Computed values

crystal  symmetry  functional  magnetisation [T]
Mn3CoMgO8  No. 8  r²SCAN+U  0.50